{"formula": "Zr2BiO2", "sg": "I4/mmm", "xc": "PBEsol", "energy of formation [eV/atom]": -2.3}
{"formula": "Ag2MnCr2S6 (010)", "sg": "C2/m", "case": "5.1 Å film", "xc": "HSE06", "remark": "doubtful", "surface energy [J/m2]": 0.7}
{"formula": "post-perovskite MgGeO3", "sg": "Cmcm", "case": "Sr atom occupying a Mg lattice site, 1 in 6", "xc": "r2SCAN", "substitution energy [eV]": 0.8}
{"formula": "IrRh6Zn", "sg": "P4/mmm", "case": "neutral missing Zn atom, 32-atom cell", "xc": "r2SCAN", "density of states within about 0.4 eV of the Fermi level [states/eV per atom]": 1.071}
{"formula": "La4Pd2Ag5", "sg": "P2/m", "xc": "MACE-MPA-0 (machine-learned potential)", "bulk modulus [GPa]": 53}
{"formula": "CoNi2Cu (11-20)", "sg": "R-3m", "case": "7.4 Å film", "xc": "HSE06", "remark": "doubtful: the run may have ended in a false, metastable or unconverged electronic or spin state", "density of states within about 0.2 eV of the Fermi level [states/eV per atom]": 0.229, "spin polarisation near the Fermi level [%]": 7.21, "largest spin moment on one atom [μB]": 2.279}
{"formula": "MgZrNi2", "case": "slab model of the (010) surface, about 10 Å thick (on the ordered crystal's own axes), with Zn for the outermost Mg", "xc": "LDA", "density of states within about 0.2 eV of the Fermi level [states/eV per atom]": 0.787}
{"formula": "β-RbSiH3 (100)", "case": "13.8 Å film", "xc": "PBEsol", "electron affinity [eV]": 2.2}
{"formula": "MgSc5Ir4 (101)", "sg": "P4/mmm", "case": "12.3 Å film", "xc": "r²SCAN+SOC", "density of states within about 0.2 eV of the Fermi level [states/eV per atom]": 0.504}
{"formula": "Pt2Ni8Ga (100)", "sg": "C2/m", "case": "12.3 Å film", "xc": "HSEsol", "density of states within about 0.2 eV of the Fermi level [states/eV per atom]": 0.222, "spin polarisation near the Fermi level [%]": -8.27, "largest spin moment on one atom [μB]": 1.129}
{"formula": "YFBr2", "case": "Te atom occupying a Br lattice site in a sheet, 1 in 18", "xc": "HSEsol", "ionization energy [eV]": 7.1}
{"formula": "Zr3TiS8", "case": "sheet", "xc": "HISS", "electron affinity [eV]": 5.4}
{"formula": "GaTaO4 (001)", "sg": "C2/m", "case": "12.8 Å film", "xc": "r2SCAN", "surface energy [J/m2]": 0.6}
{"formula": "TiIr2In", "sg": "P4/mmm", "case": "neutral N interstitial, 32-atom cell, from the pure elements", "xc": "r²SCAN+D3(BJ)", "defect formation energy [eV]": -0.1}
{"formula": "VGeO4", "sg": "I41md", "xc": "SCAN", "calculated band gap [eV]": 0.9}
{"formula": "GeAs2Te4", "sg": "R-3m", "case": "Re atom occupying a Ge lattice site, 1 in 4", "xc": "r²SCAN+rVV10", "remark": "doubtful: the moment doesn't fit the electron count, so bands are partly filled on this k-mesh", "net spin moment of the cell [μB]": 1.294, "largest spin moment on one atom [μB]": 1.164}
{"formula": "ScMnGe", "sg": "I4/mmm", "xc": "PBEsol", "bulk modulus [GPa]": 115}
{"formula": "Sn3Te", "sg": "P4/mmm", "xc": "AM05", "density of states within about 0.4 eV of the Fermi level [states/eV per atom]": 0.455}
{"formula": "Ca3La6BC2Sn3", "sg": "C2/m", "xc": "MS-B86bl", "remark": "doubtful: it includes the strain energy of another functional's geometry", "energy of formation [eV/atom]": -0.4}
{"formula": "Zr2PdSb3", "sg": "P-4m2", "xc": "TM", "density of states within about 0.4 eV of the Fermi level [states/eV per atom]": 0.542}
{"formula": "Au6AgSn8 (11-20)", "sg": "R-3", "case": "8.1 Å film", "xc": "HISS", "calculated band gap [eV]": 0.0}
{"formula": "Al8C3N4", "sg": "R-3m", "case": "Sb atom occupying an Al lattice site (next to 3 C), 1 in 24", "xc": "HSE06", "substitution energy [eV]": 3.9}
{"formula": "Nb4VGa3 (101)", "sg": "I4/mcm", "case": "11.1 Å film", "xc": "HISS", "calculated band gap [eV]": 0.0}
{"formula": "IrRh3Cu3", "sg": "P63/m", "xc": "PET-MAD-S 1.6 (machine-learned potential)", "lowest optical phonon at the zone centre (negative if imaginary) [cm⁻¹]": 111.1}